Simulation summary

a free-standing (0001) film of 6 cation layers cut from wurtzite (P63mc) ZnO, 2×2 cell, with 2 × (F⁻ added on the positive face and H⁺ added on the negative face) per 36 Å² cell
functional: LDA on r2SCAN+rVV10 geometries
remark: not checked against measurements; the bare film is only metastable
energy of reaction of the pristine film with HF, per charge pair formed on its faces (negative if exothermic): -2.917 eV

freestanding Hf0.5Zr0.5O2 membrane with (101) faces and 8 cation layers, derived from the polar oIII polymorph (Pca2_1), polar along c, Hf and Zr ordered in alternate layers, after adsorption of 3 HF on each face of the 37 Å² cell
functional: PBEsol on r2SCAN+rVV10 geometries
remark: not checked against measurements; includes the effect of the field from its faces' net charge; the bare film is only metastable; it may have no barrier to the lower form; only metastable
average adsorption energy E_ads per HF molecule, referenced to the clean slab (negative if favourable): -1.891 eV

freestanding HfO2 membrane with (111) faces and 5 cation layers, derived from the centrosymmetric Pbcn polymorph, H2O adsorbed on both surfaces at 2 per 48 Å² each, indexed to lattice parameters 4.9, 5.7 and 5.2 Å
functional: r2SCAN on r2SCAN+rVV10 geometries
remark: the same calculation in r2SCAN+rVV10 missed its lab check; the bare film is only metastable; it may have no barrier to the lower form; only metastable
average adsorption energy E_ads per H2O molecule, referenced to the clean slab (negative if favourable): -1.864 eV

freestanding ZrO2 membrane with (101) faces and 8 cation layers, derived from the polar oIII polymorph (Pca2_1), 37 Å² surface cell, each face with 1 O replaced at 2 F per O, polar along [001], faces identified by polarization as cut
functional: one-shot HSE06 on r2SCAN+rVV10 orbitals and geometries
remark: not checked against measurements; the film left that phase as it relaxed, and what it became depends on the search; the bare film is only metastable
total-energy change per oxygen atom of the bare film replaced by 2 F, with uptake of HF and release of H2O (exothermic if negative): -3.570 eV

a free-standing (0001) film of 6 cation layers cut from wurtzite (P63mc) AlN, 2×2 cell, with 2 × (OH⁻ added on the positive face and H⁺ added on the negative face) per 33 Å² cell
functional: LDA on r2SCAN+rVV10 geometries
remark: not checked against measurements; unsure, as the film's gap is nearly or fully closed in r2SCAN+rVV10; includes the effect of the field from its faces' net charge; the bare film is only metastable
energy of reaction of the pristine film with H2O, per charge pair formed on its faces (negative if exothermic): -6.022 eV